DFT results

According to rev-vdW-DF2, CH<sub>3</sub>O adsorbed on the Pt (111) facet has a nearest-neighbour O_ads–Pt_surf distance of 2.19 angstrom, an intramolecular C–H bond length of the adsorbed species of 1.10 angstrom and an intramolecular C–O bond length of the adsorbed species of 1.44 angstrom.